{"compound": "the reaction MoO2* → MoO* + O* on Si-terminated Mo5Si3(110)", "method": "harmonic transition-state theory on RPBE//rev-vdW-DF2", "remark": "the saddle has no imaginary mode on a rigid slab", "log10 of the forward rate constant in s⁻¹ (200 °C)": 10.2, "log10 of the forward rate constant in s⁻¹ (300 °C)": 10.6, "log10 of the forward rate constant in s⁻¹ (400 °C)": 10.9, "log10 of the backward rate constant in s⁻¹ (300 °C, per site at unit coverages)": 8.6}
{"compound": "AlH₂Cl* → AlH₂* + Cl* on the Al-terminated NiAl(100) surface", "method": "harmonic transition-state theory on rev-vdW-DF2", "remark": "this method missed its lab check on barriers; an earlier saddle may be higher", "log10 of the forward rate constant in s⁻¹ (200 °C)": 10.2, "log10 of the forward rate constant in s⁻¹ (300 °C)": 10.5, "log10 of the forward rate constant in s⁻¹ (400 °C)": 10.7, "log10 of the backward rate constant in s⁻¹ (300 °C, per site at unit coverages)": 8.6, "log10 of the reaction probability per collision from the gas (300 °C)": 0.0}
{"compound": "NH₃(ads) → NH₂(ads) + H(ads) on Ru(0001) at a CH₃ precoverage of 6.9 nm⁻²", "system": "surface cell area 1.02 nm²", "method": "harmonic transition-state theory on optB88-vdW//rev-vdW-DF2", "remark": "the same calculation in rev-vdW-DF2 missed its lab check on clean surfaces' barriers", "log10 of the forward rate constant in s⁻¹ (200 °C)": 2.9, "log10 of the forward rate constant in s⁻¹ (300 °C)": 4.7, "log10 of the forward rate constant in s⁻¹ (400 °C)": 6.1, "log10 of the backward rate constant in s⁻¹ (300 °C, per site at unit coverages)": 6.6, "log10 of the reaction probability per collision from the gas (300 °C, if the layer doesn't block it)": -4.4}
{"compound": "reaction TiCpCl3* → TiCl3* + (Cp)* on Al-terminated Al3Ti(110) precovered with 17.1 H per nm²", "system": "surface cell area 1.4 nm²", "method": "harmonic transition-state theory on rev-vdW-DF2", "remark": "this method missed its lab check on clean surfaces' barriers; the layer rearranges into a higher form than its reference, and a lower one may exist; the search may have missed a lower arrangement of the layer; the path may rise further; only an estimate, as no saddle converged; may be too fast, as any rise to the separated fragments isn't counted", "log10 of the forward rate constant in s⁻¹ (200 °C)": -1.0, "log10 of the forward rate constant in s⁻¹ (300 °C)": 1.4, "log10 of the forward rate constant in s⁻¹ (400 °C)": 3.1}
{"compound": "Rh(CH₂CHCH₂)(CO)₂* → Rh(CH₂CCH₂)(CO)₂* + H* (MnP-type RhSi(011), b < a < c, Si-terminated, precovered with 12.6 Si nm⁻²)", "system": "surface cell area 1.58 nm²", "method": "harmonic transition-state theory on RPBE//rev-vdW-DF2", "remark": "an adsorbed state may be short-lived; the barrier may be too high, as the path starts above the reactants' lowest state; the search may have missed a lower arrangement of the layer; may be too fast, as any rise to the separated fragments isn't counted", "log10 of the forward rate constant in s⁻¹ (200 °C)": -7.4, "log10 of the forward rate constant in s⁻¹ (300 °C)": -3.8, "log10 of the forward rate constant in s⁻¹ (400 °C)": -1.2}
{"compound": "decomposition of surface-bound SiClF to surface-bound SiF and Cl on Si-terminated ZrSi₂(021) (c < a < b)", "method": "harmonic transition-state theory on RPBE//rev-vdW-DF2", "remark": "the barrier may be too low, as DFT didn't follow the whole path; the saddle is mainly another motion than the bond's breaking", "log10 of the forward rate constant in s⁻¹ (200 °C)": 8.3, "log10 of the forward rate constant in s⁻¹ (300 °C)": 9.0, "log10 of the forward rate constant in s⁻¹ (400 °C)": 9.4, "log10 of the backward rate constant in s⁻¹ (300 °C, per site at unit coverages)": 3.9}
{"compound": "the reaction MoH2* → MoH* + H* on Mo/Si-terminated tetragonal MoSi2(110)", "method": "harmonic transition-state theory on optB88-vdW//rev-vdW-DF2", "remark": "the same calculation in rev-vdW-DF2 missed its lab check on barriers", "log10 of the forward rate constant in s⁻¹ (200 °C)": 3.6, "log10 of the forward rate constant in s⁻¹ (300 °C)": 5.3, "log10 of the forward rate constant in s⁻¹ (400 °C)": 6.5, "log10 of the backward rate constant in s⁻¹ (300 °C, per site at unit coverages)": 11.3}
{"compound": "reaction Rh(EtCp)(chd)* → Rh(cyclo[C(CHCH3)CHCHCHCH])(chd)* + H* on Rh(211) precovered with 7.3 CO per nm²", "system": "1.78 nm² cell, chd: 1,3-cyclohexadiene", "method": "harmonic transition-state theory on RPBE//rev-vdW-DF2", "remark": "may be too fast, as any rise to the separated fragments isn't counted; the reactant is unbound in this method, so this means little", "log10 of the forward rate constant in s⁻¹ (200 °C)": 1.9, "log10 of the forward rate constant in s⁻¹ (300 °C)": 3.8, "log10 of the forward rate constant in s⁻¹ (400 °C)": 5.0}
{"compound": "the reaction Al(CH3)2Cl* → Al(CH3)2* + Cl* on Al/Ir-terminated IrAl(110) precovered with 2.9 CH2CHCH2 per nm²", "system": "1.02 nm² cell", "method": "harmonic transition-state theory on r2SCAN+rVV10//rev-vdW-DF2", "remark": "the same calculation in rev-vdW-DF2 missed its lab check on clean surfaces' barriers; the layer rearranges into a higher form than its reference, and a lower one may exist; may be too fast, as any rise to the separated fragments isn't counted", "log10 of the forward rate constant in s⁻¹ (200 °C)": -1.5, "log10 of the forward rate constant in s⁻¹ (300 °C)": 0.9, "log10 of the forward rate constant in s⁻¹ (400 °C)": 2.6, "log10 of the reaction probability per collision from the gas (300 °C, if the layer doesn't block it)": -0.3}
{"compound": "reaction Ir(EtCp)(cod)* + O* → Ir(cyclo[C(CHCH3)CHCHCHCH])(cod)* + OH* on Ir(211) precovered with 7.7 O per nm²", "system": "1.82 nm² cell, cod: 1,5-cyclooctadiene", "method": "harmonic transition-state theory on r2SCAN+rVV10//rev-vdW-DF2", "remark": "the same calculation in rev-vdW-DF2 missed its lab check on clean surfaces' barriers; may be too fast, as any rise to the separated fragments isn't counted", "log10 of the forward rate constant in s⁻¹ (200 °C, per site at unit coverages)": 5.3, "log10 of the forward rate constant in s⁻¹ (300 °C, per site at unit coverages)": 6.7, "log10 of the forward rate constant in s⁻¹ (400 °C, per site at unit coverages)": 7.7}
{"compound": "loss of one I atom from adsorbed BHI₂ to the Mo(110) surface, leaving BHI* and I*", "method": "harmonic transition-state theory on rev-vdW-DF2", "remark": "this method missed its lab check on barriers; no saddle, as the path falls straight to the products; further bonds break past the saddle", "log10 of the forward rate constant in s⁻¹ (200 °C)": 12.1, "log10 of the forward rate constant in s⁻¹ (300 °C)": 12.2, "log10 of the forward rate constant in s⁻¹ (400 °C)": 12.3, "log10 of the backward rate constant in s⁻¹ (300 °C, per site at unit coverages)": -16.4, "log10 of the reaction probability per collision from the gas (300 °C)": 0.0}
{"compound": "step HI* + O* → OH* + I* on Si-terminated HfSi(210) with axes ordered b < c < a", "method": "harmonic transition-state theory on rev-vdW-DF2", "remark": "this method missed its lab check on barriers", "log10 of the forward rate constant in s⁻¹ (200 °C, per site at unit coverages)": 9.8, "log10 of the forward rate constant in s⁻¹ (300 °C, per site at unit coverages)": 10.3, "log10 of the forward rate constant in s⁻¹ (400 °C, per site at unit coverages)": 10.7, "log10 of the backward rate constant in s⁻¹ (300 °C, per site at unit coverages)": 5.3}
{"compound": "CoSi₂(110), Co/Si-terminated: C₂H₄* → 2 CH₂*", "method": "harmonic transition-state theory on r2SCAN+rVV10//rev-vdW-DF2", "remark": "the same calculation in rev-vdW-DF2 missed its lab check on barriers", "log10 of the forward rate constant in s⁻¹ (200 °C)": 1.5, "log10 of the forward rate constant in s⁻¹ (300 °C)": 3.5, "log10 of the forward rate constant in s⁻¹ (400 °C)": 5.0, "log10 of the backward rate constant in s⁻¹ (300 °C, per site at unit coverages)": 0.0, "log10 of the reaction probability per collision from the gas (300 °C)": -0.3}
{"compound": "reaction acac* → CH3CCHC(CH3)O* + O* on Al/Cu-terminated η2-CuAl(001) (axes b < c < a)", "system": "acac: acetylacetonate", "method": "harmonic transition-state theory on r2SCAN+rVV10//rev-vdW-DF2", "remark": "the same calculation in rev-vdW-DF2 missed its lab check on barriers", "log10 of the forward rate constant in s⁻¹ (200 °C)": 6.4, "log10 of the forward rate constant in s⁻¹ (300 °C)": 7.3, "log10 of the forward rate constant in s⁻¹ (400 °C)": 7.9, "log10 of the backward rate constant in s⁻¹ (300 °C, per site at unit coverages)": 5.3}
{"compound": "reaction Al(CH3CH(CH2)CH3)3* → Al(CH3CH(CH2)CH3)2* + CH3CH(CH2)CH3* on Al-terminated θ-CuAl2(001) precovered with 5.5 I per nm²", "system": "surface cell area 1.83 nm²", "method": "harmonic transition-state theory on rev-vdW-DF2", "remark": "this method missed its lab check on clean surfaces' barriers; it may split as it lands; the surface itself rearranges; the layer rearranges into a higher form than its reference, and a lower one may exist; the search may have missed a lower arrangement of the layer; only an estimate, as no saddle converged; may be too fast, as any rise to the separated fragments isn't counted", "log10 of the forward rate constant in s⁻¹ (200 °C)": 2.3, "log10 of the forward rate constant in s⁻¹ (300 °C)": 3.9, "log10 of the forward rate constant in s⁻¹ (400 °C)": 5.0}
{"compound": "cyclo[CH₂CH₂CH₂CH₂CH₂]* + * → cyclo[CH₂CH₂CH₂CH₂CH]* + H* on Si/Ti-terminated TiSi₂(131) in the C54 structure, Miller indices referred to axes with a < b < c", "method": "harmonic transition-state theory on RPBE//rev-vdW-DF2", "remark": "the reactant is unbound in this method, so this means little", "log10 of the forward rate constant in s⁻¹ (200 °C)": 3.8, "log10 of the forward rate constant in s⁻¹ (300 °C)": 5.3, "log10 of the forward rate constant in s⁻¹ (400 °C)": 6.3}